Q: What does r²SCAN+rVV10 give for the reaction Mg(C5H5)2(g) → MgC5H5* + C5H5* (dissociative adsorption; MgC5H5 goes to the N atom and C5H5 to the Ga atom) at two top atoms that face each other across a trough (bare Ga and bare N) on clean GaN(10-10) (1.32 nm² cell) (remark: crowded by its periodic images; the saddle covers only a later part of the step)?
A: The TS distance between the Mg and N atoms that become bonded is 2.05 Å, the TS distance between the C and Ga atoms that become bonded is 2.23 Å, the length of the shortest of 5 scissile Mg–C bonds in the TS geometry is 2.68 Å, the length of the longest of 5 scissile Mg–C bonds in the TS geometry is 4.73 Å and the minimum possible magnitude of the imaginary frequency at the saddle point is 112 cm⁻¹.